Calculated properties

TiIrZn2 [F-43m, #216], (110) slab, 12.9 Å film
functional: HISS+SOC
remark: doubtful: it includes the strain energy of another functional's geometry
surface energy per unit area: 1.72 J/m²

Rb2CdSn [Cmcm, #63]
functional: EV93
calculated widest gap in the density of states around E_F: 0.384 eV
calculated gap between the highest occupied and lowest unoccupied levels: 0.384 eV

MgHf2C [R3m, #160], (11-20) slab, 8.1 Å film
functional: DFT-PBEsol
work function: 3.43 eV

Ruddlesden-Popper Sr3Fe2O6 [I4/mmm, #139], (101) slab, 7.5 Å film
functional: SevenNet-0 (machine-learned potential)
remark: not the ground state
surface energy per unit area: 0.71 J/m²

CuGaOS [P2_1/c, #14]
functional: DFT-HSE06
shortest interatomic contact: 1.853 Å

Ir7Ga [Fm-3m], neutral Ga vacancy, 32-atom cell, Ga-rich
functional: DFT-PBEsol
remark: doubtful
ΔE_f: 2.36 eV

Sr3Pd7Si2 [C2/m, #12], As atom occupying a Si lattice site (AsSi), 1 in 6
functional: DFT-PBEsol
ΔE_sub: 0.74 eV

Eu2Zn4Si3Ge [Amm2, #38]
functional: BLYP+U+SOC
density of states within about 0.4 eV of the Fermi energy: 0.269 states/eV per atom
highest spin magnetic moment among all atomic sites: 6.695 Bohr magnetons
maximum absolute local orbital moment: 0.036 Bohr magnetons

In2SeS [Pmn2_1, #31], two-dimensional (2D) nanosheet, 3 layers
functional: HISS
calculated minimum direct band gap: 2.139 eV

HfGe2BiO8, (100) film, about 10 Å thick
functional: HISS
calculated band gap: 0.00 eV

Cd2ZnSSe2 [Cmc21], (110) surface, 12.4 Å film
functional: DFT-HSE06
E_vac − E_CBM: 4.28 eV

Ni9Al3C [P4/mmm], Pb substituting for Al (site 1 of 2), 16.7% Pb
functional: OFR2
remark: doubtful: the average over energy may be far from the value at the Fermi level itself, and can even change the other way
density of states within about 0.4 eV of the Fermi energy: 0.605 states/eV per atom

M-type gadolinium orthotantalate
functional: DFT-r2SCAN
highest spin magnetic moment among all atomic sites: 6.752 Bohr magnetons

3R-copper(I) gallium oxide, Cr atom occupying a Cu lattice site (CrCu), 14.3% Cr
functional: OFR2
net magnetic moment of the simulation cell (spin only): 4.97 Bohr magnetons
highest spin magnetic moment among all atomic sites: 3.940 Bohr magnetons

MgIn2As2 [P6_3/mmc, #194], (0001) slab, 8.6 Å film
functional: DFT-PBEsol
surface energy per unit area: 0.78 J/m²

InNiGe [F-43m, #216]
functional: DFT-PBEsol
bulk modulus B_0: 104 GPa